{"formula": "triclinic TiTl3OF5", "sg": "P1", "xc": "DFT (r2SCAN)", "remark": "has imaginary modes; without LO-TO splitting", "top optical phonon [cm⁻¹]": 781}